DFT results

Compound	System	Method	Remark	Shortest I-Sc distance (adsorbate I, surface Sc) [Å]	Maximum Al-I bond length within the adsorbate [Å]
AlI3 adsorbed on the Cp-precovered, Al/Sc-terminated Al3Sc(111) surface (3.0 Cp/nm²)	2.03 nm² cell	rev-vdW-DF2	an adsorbed state may be short-lived; may include a further rebuilding of the surface	3.11	2.71